Calculated properties

V4IrNi3 (space group R-3m, no. 166), at 3 GPa
functional: PBEsol
ΔV/V: -1.255 %

MoCo2Pt (space group I4/mmm, no. 139), at 5 GPa
functional: PBEsol
ΔV/V: -1.815 %

Sr2CaPBi (space group P4/mmm), at 3 GPa
functional: HSE06
ΔV/V: -7.139 %

Al2NP (space group R3m), at 2 GPa
functional: r2SCAN
ΔV/V: -1.580 %

In2Al5As4P3 (space group R3m, no. 160), at 1 GPa
functional: HSE06
ΔV/V: -1.278 %

carbon dioxide (space group P4_2/mnm, no. 136), at 4 GPa
functional: HSE06+D3
ΔV/V: -21.74 %

Si5CSn4 (space group R3m, no. 160), at 3 GPa
functional: r2SCAN
ΔV/V: -3.646 %

Ni2PtCu4Al3 (space group P3m1, no. 156), at 4 GPa
functional: r2SCAN
ΔV/V: -2.745 %

MgPb4SSe4 (space group I4/m), at 1.5 GPa
functional: HSE06
ΔV/V: -2.729 %

GeSe (space group P63/mmc), at 1 GPa
functional: r2SCAN
ΔV/V: -1.623 %

TaWSSe3 (space group P-3m1, no. 164), at 8 GPa
functional: r2SCAN+D3(BJ)
ΔV/V: -10.67 %

CsPbCO3H (space group P-6m2, no. 187), at 3 GPa
functional: r2SCAN
ΔV/V: -5.909 %